First-principles data

| crystal | space group | theory | lowest zone-centre optic mode frequency (negative when imaginary) [cm⁻¹] | basal-plane ρe-ph at room temperature [μΩ-cm] | phonon resistivity ρph parallel to c at room temperature [μΩ-cm] | λe-ph | electron mean free path (EMFP) at room temperature [nm] |
|---|---|---|---|---|---|---|---|
| ScAlGa | I4/mmm | DFT-PBEsol | 101.1 | 17.07 | 19.45 | 0.277 | 8.555 |